We ran PBE0-D3(BJ)/SMD//B3LYP-D4 on the aqueous cleavage of the Si-N bond of Si(OH)3-NH2 (a cluster model of silicon nitride) by H2PO4⁻ (3 further explicit waters, etchant at 1 mol/L, associative path) (remark: this method missed its lab check; the change with temperature is unreliable; ωB97M-V's Si-N barriers are far below those from measured etch rates) and found that its base-10 logarithm of the per-bond Eyring rate in s⁻¹ at 80 °C and an etchant concentration of 1 mol L⁻¹ is 8.5 and its base-10 logarithm of the per-bond Eyring rate in s⁻¹ at 160 °C and an etchant concentration of 1 mol L⁻¹ is 7.4. We ran ωB97M-V/C-PCM//B3LYP-D4 on Si(SiH3)3-F + H2O (aqueous Si-F cleavage assisted by H3PO4, cluster model of halogen-etched Si) (reactants plus 3 explicit H2O, etchant conc. 1 M, direct non-adduct route) (remark: this method missed its lab check; the change with temperature is unreliable) and found that its base-10 logarithm of the per-bond Eyring rate in s⁻¹ at 80 °C and an etchant concentration of 1 mol L⁻¹ is -1.2 and its base-10 logarithm of the per-bond Eyring rate in s⁻¹ at 160 °C and an etchant concentration of 1 mol L⁻¹ is -0.5.